Simulation summary

We ran GGA-PBEsol on tetragonal SnSi₂ (No. 119) and found that its cell length a is 4.100 Å, its unit-cell parameter c is 17.43 Å, its density is 3.963 g/cc, its ⟨dNN⟩ is 2.487 Å, its shortest Sn–neighbor distance in the first coordination shell is 2.562 Å and its longest Sn–X distance (X = first-shell neighbor) is 2.571 Å.

We ran GGA-PBEsol on LuAgZnP2 (P3m1) (+2% uniaxial strain along [0001], other dimensions held) and found that its strain energy Es is 3.201 meV atom⁻¹ and its uniaxial stress (tension positive) is 2.893 GPa.

When monoclinic ordered AlP₀.₅As₀.₅ (No. 8) is calculated with GFN1-xTB (tight binding), the cell volume per atom is 21.5 Å³ per atom.

When trigonal ordered Hg₀.₅Zn₀.₅O (No. 156) is calculated with r²SCAN (remark: doubtful: it includes the strain energy of another functional's geometry), the formation energy from the elements is -0.88 eV atom⁻¹.

When monoclinic ordered CdS₀.₅Se₀.₅ (No. 8) ((100)-plane biaxial strain: -1%) is calculated with GGA-PBE, the cell length a is 15.95 Å, the b is 4.237 Å, the unit-cell parameter c is 10.09 Å, the density is 5.080 g/cc, the ⟨dNN⟩ is 2.586 Å and the shortest Se–neighbor distance in the first coordination shell is 2.641 Å.

We ran GGA-PBEsol on defect chalcopyrite zinc gallium selenide (No. 82) ((001)-plane biaxial strain: -2%) and found that its cell volume per atom is 23.0 Å³ per atom.

When spinel zinc gallate is calculated with HSE03, the calculated direct band gap is 4.324 eV.

We ran GGA-PBEsol on cubic TiHfScNaO₆ (No. 216) and found that its cell volume per atom is 12.1 Å³ per atom.

When a two-dimensional crystal of Hg₆Si₂O₇ (uniaxially strained by -2.4% along a shortest lattice vector) is calculated with DFT-LDA, the calculated direct band gap is 2.319 eV.

We ran GGA-PBE on HfMoO5 (Pmn21) (+2.4% uniaxial strain along [010]) and found that its cell volume per atom is 14.7 Å³ per atom.

When cinnabar (mercury sulfide) (No. 154) is calculated with PBEsol+D3(BJ), the effective mass of electrons is 0.33 m₀. When HgS (zinc blende, F-43m) is measured, the electron mass is 0.05 m_e.

We ran MACE-MPA-0 (machine-learned potential) on orthorhombic InBAsSb (No. 25) and found that its formation energy from the elements is 0.20 eV atom⁻¹.